Calculated properties

We ran r2SCAN meta-GGA on Sc2HfTaC4 (P2/m) and found that its principal EFG component Vzz at the Hf site is 2.74 ×10²¹ V/m², its asymmetry parameter of the electric field gradient at Hf is 0.27, its magnitude of the Hf quadrupole coupling constant is 223 MHz, its frequency of the uppermost Hf NQR line is 47.5 MHz, its principal EFG component Vzz at the Ta site is 5.23 ×10²¹ V/m² and its asymmetry parameter of the electric field gradient at Ta is 0.88.
When CaYAuSi3 (Fmmm) is calculated with r2SCAN meta-GGA, the interband part of Im ε(ω) at a photon energy of 3 eV is 14 and the interband part of Im ε(ω) at a photon energy of 5 eV is 7.6.
When N₂SiSr (#122) is calculated with r2SCAN meta-GGA, the conduction-band density-of-states effective mass is 4.8 m0, the 300 K effective density of conduction-band states NC is 2.6e+20 cm⁻³, the gap to the next-higher conduction band is 0.20 eV, the effective hole mass is 1.4 m0, the hole DOS effective mass is 3.0 m0 and the effective DOS Nv (T = 300 K) is 1.3e+20 cm⁻³.
When Ba₂SrZn (#99) is calculated with r2SCAN meta-GGA, the ΔEf is -0.09 eV per atom.
We ran r2SCAN meta-GGA on the 155Gd nuclear gamma resonance (NGR) spectrum of C₂CsGdO₆ (#2) and found that its site-averaged isomer shift δIS (rel. to SmPd₃ source) is 0.61 mm/s.
When F₈H₂NaPd (#2) is calculated with r2SCAN+rVV10, the depth of the opposite-spin VBM below the overall VBM is 0.15 eV and the opposite-spin conduction band edge above the CBM is 2.32 eV.
When Ag₂CoSc₃ (#65) is calculated with r2SCAN meta-GGA, the net spin moment is 0.00 Bohr magnetons per atom.
When Br₉CdCs₃Pb₂ (#164) is calculated with r2SCAN+rVV10, the mh (∥ ab) is 0.68 m0 and the mh* along c is 0.50 m0.
When half-Heusler MnIrSb (F-43m) is calculated with r2SCAN meta-GGA (remark: metallic, and in good metals electrons carry most of the heat), the κe at 300 K (Wiedemann–Franz, PBEsol) is 15 W/m·K, the Pugh's ratio B/G is 3.06, the longitudinal speed of sound is 4.29 km s⁻¹, the transverse sound velocity is 2.05 km s⁻¹, the average speed of sound is 2.30 km s⁻¹, the θ_Debye is 257 K and the κ_min is 0.65 W/m·K.
When CuZnRhO4 (Imma) is calculated with r2SCAN meta-GGA, the stiffness matrix element C44 is 76.5 GPa, the stiffness matrix element C55 is 69.0 GPa and the stiffness matrix element C66 is 45.3 GPa.
We ran r2SCAN+rVV10 on MoSe₃TeW (#187) and found that its me* is 0.77 m0.
When SrLaMg4 (F-43m) is calculated with r2SCAN meta-GGA, the La 5d electron count per atom (filled states) is 3.0, the centre of gravity of the occupied La 5d states with respect to the Fermi energy is -1.01 eV, the La 4f electron count per atom (filled states) is 0.1 and the centre of gravity of the occupied La 4f states with respect to the Fermi energy is -0.56 eV.